DFT results

r2SCAN meta-GGA run on Li2MnPtO6 (C2) finished: electrons per atom (filled shells, Mn 3d) = 4.8, band centre from the Fermi level (filled shells, Mn 3d) = -3.63 eV, electrons per atom (filled shells, Pt 5d) = 7.2, band centre from the Fermi level (filled shells, Pt 5d) = -5.10 eV, electrons per atom (filled shells, O 2p) = 4.9, band centre from the Fermi level (filled shells, O 2p) = -3.24 eV
r2SCAN meta-GGA run on ordered NiSe0.75S0.25 (Pmn21) finished: electrons per atom (filled shells, Ni 3d) = 8.7, band centre from the Fermi level (filled shells, Ni 3d) = -2.20 eV, electrons per atom (filled shells, Se 4p) = 4.5, band centre from the Fermi level (filled shells, Se 4p) = -4.14 eV, electrons per atom (filled shells, S 3p) = 4.5, band centre from the Fermi level (filled shells, S 3p) = -5.10 eV
r²SCAN+rVV10 run on C28H28O2P2 (P-1) finished: electrons per atom (filled shells, C 2p) = 3.0, band centre from the valence band top (filled shells, C 2p) = -3.84 eV, electrons per atom (filled shells, H 1s) = 0.7, band centre from the valence band top (filled shells, H 1s) = -4.82 eV, electrons per atom (filled shells, P 3p) = 1.9, band centre from the valence band top (filled shells, P 3p) = -4.47 eV
r²SCAN+rVV10 run on NH4VO2(SO4)·3H2O (P21) finished: electrons per atom (filled shells, S 3p) = 1.2, band centre from the valence band top (filled shells, S 3p) = -6.05 eV, electrons per atom (filled shells, O 2p) = 4.9, band centre from the valence band top (filled shells, O 2p) = -2.76 eV